Simulation summary

compound, space group, theory, magnetic moment [μ_B/atom]
KSbF₄, "P4/nmm, #129", r2SCAN+rVV10, 0.00
Zr₂FeH₅, "I4cm, #108", r²SCAN, 0.00